First-principles data

According to DFT-PBEsol, Si5CGe4 (I-4) has a hole effective mass mh* harmonically averaged over directions of 0.264 m₀.

At the DFT-PBEsol level, a neutral Cd vacancy (V_Cd) in YbCu4Cd intermetallic (#216) (24-atom cell, μi = μi(pure element)) shows a formation energy E_f of 1.54 eV.

According to r2SCAN+SOC, a (11-20) slab of gold indium antimonide AuInSb (#156) (10.1 Å thick film) has a near-Fermi-level density of states (DOS, window half-width ≈ 0.2 eV) of 0.498 states/eV per atom.

At the rev-vdW-DF2 level, Al2SnIBr5 (#1) shows an E_f of -1.08 eV atom⁻¹.

At the PET-OMat-S (machine-learned potential) level, neutral Si on the Sn site (Si_Sn) in Si2GeSn (#164) (32-atom cell, μi = μi(pure element)) shows a formation energy E_f of -0.14 eV.

At the DFT-PBEsol level, Si incorporated on the P sublattice (Si_P) in Ga3N2P (#44) (sublattice concentration 1/5) shows an energy of substitution of 1.80 eV.

According to PBEsol+DMFT, the (11-20) surface of KCrO2 (P63/mmc) (4.6 Å film) (remark: not the ground state) has a largest screened d-shell local moment in the paramagnetic phase of 2.942 μ_B and a maximum instantaneous local moment of a d shell of 3.082 μ_B.

According to DFT (r2SCAN), B8N3P4As (Pmm2) has a cell parameter a of 3.018 angstrom, a b of 6.033 angstrom and a unit-cell parameter c of 8.453 angstrom.

At the r2SCAN+SOC level, Zn incorporated on the Pd sublattice (Zn_Pd) (site 1 of 3) in palladium nickel germanide Pd3Ni5Ge4 (#6) (sublattice concentration 1/6) (remark: doubtful: it includes the strain energy of another functional's geometry) shows an energy of substitution of 0.67 eV.

According to DFT (r2SCAN), neutral As on the Al site (As_Al) (site 2 of 5) in In2Al5As6Sb (#8) (42-atom cell, μi = μi(pure element)) has a formation energy E_f of 2.56 eV.

At the MACE-MPA-0 (machine-learned potential) level, a neutral O vacancy (V_O) (next to 2 Al) in calcium aluminum oxide Ca2AlO4 (#139) (35-atom cell, μi = μi(pure element)) shows a formation energy E_f of -0.28 eV.

According to evGW0@PBEsol, the copper gold aluminum selenide CuAuAl2Se4 (#82) has a theoretical bandgap energy of 1.52 eV.

At the RS-DDH level, tetragonal SiS2 (I-42d) shows a theoretical largest eigenvalue gap in the neighborhood of the Fermi level of 4.734 eV and a theoretical electronic gap between occupied and empty levels of 4.734 eV.

According to DFT (r2SCAN), Se incorporated on the As sublattice (Se_As) (site 1 of 3) in B6PAs3Sb2 (#156) (sublattice concentration 1/12) has a cell parameter a of 3.482 angstrom, a unit-cell parameter c of 16.95 angstrom, an average of the 4 shortest interatomic distances from the doping site of 2.178 angstrom and a ΔV_atom/V_atom of 0.206 %.

At the hybrid DFT (HSE06) level, Cd incorporated on the In sublattice (Cd_In) in yttrium thallium indium bromide YTl2InBr6 (#146) (sublattice concentration 1/4) shows a total spin magnetic moment of the cell of 1 μ_B and a highest spin moment of any atom of 0.360 μ_B.

At the DFT-PBEsol level, the (110) surface of HfZr2Cu (P4/mmm) (8.9 Å film) shows a surface energy per unit area of 1.85 J/m2.

At the HSEsol level, the (001) surface of Au5Zn2Ga2 (C2/m) (10.5 Å film) shows a work function Φ of 4.41 eV.

According to HSEsol, In2Sn5 intermetallic (#71) has a near-Fermi-level density of states (DOS, window half-width ≈ 0.2 eV) of 0.433 states/eV per atom.

According to DFT (r2SCAN), the hafnium zirconium vanadium nitride HfZr3V2N6 (#2) has a cell parameter a of 3.156 angstrom, a b of 5.427 angstrom and a unit-cell parameter c of 8.251 angstrom.

According to r2SCAN+D3(BJ), a neutral Ru interstitial (Ru_i) in KRuTeO6 (#149) (27 atoms per supercell) (remark: not the ground state) has a theoretical largest eigenvalue gap in the neighborhood of the Fermi level of 1.171 eV and a theoretical electronic gap between occupied and empty levels of 0.000 eV.

According to DFT-PBEsol, Pd incorporated on the Ge sublattice (Pd_Ge) in iron germanide Fe13Ge3 (#221) (sublattice concentration 1/6) has an energy of substitution of 1.36 eV.

According to r2SCAN+D3(BJ)-ATM, Te incorporated on the I sublattice (Te_I) in Zr2IBr5 (#38) (sublattice concentration 1/4) has an energy of substitution of 0.64 eV.

According to PBEsol+DMFT, a (100) slab of Ti4Ta4W3 intermetallic (#12) (14.4 Å thick film) has a largest screened d-shell local moment in the paramagnetic phase of 0.310 μ_B, a maximum instantaneous local moment of a d shell of 1.673 μ_B and a QP mass enhancement of 1.138.

At the DFT (r2SCAN) level, RuNi4 intermetallic (#71) (remark: doubtful: it includes the strain energy of another functional's geometry) shows an E_f of 0.12 eV atom⁻¹.